{"compound": "KPmSe2", "space_group": "R-3m, No. 166", "method": "r2SCAN+rVV10", "electron density-of-states effective mass [m₀]": 1.3, "effective density of states in the conduction band at 300 K [cm⁻³]": 3.9e+19, "splitting between the lowest and second-lowest conduction bands [eV]": 2.29, "mh [m₀]": 0.72, "density of states effective mass of holes [m₀]": 1.4, "valence band effective density of states Nv at 300 K [cm⁻³]": 4.1e+19}
{"compound": "AuCl", "space_group": "P42/ncm, No. 138", "method": "r2SCAN+rVV10", "effective mass of conduction electrons within the a–b plane [m₀]": 0.96, "effective electron mass in the c direction [m₀]": 1.4}
{"compound": "Ni7P4", "space_group": "P-6m2", "method": "DFT (r2SCAN)", "Ni-3d N(EF) per eV per Ni atom": 0.69, "P-3p N(EF) per eV per P atom": 0.42}
{"compound": "Cr5Te4Se4", "space_group": "C2/m, No. 12", "method": "DFT (r2SCAN)", "electron occupation of the 4p subshell per selenium atom": 4.6, "occupied Se 4p band centre relative to EF [eV]": -2.83}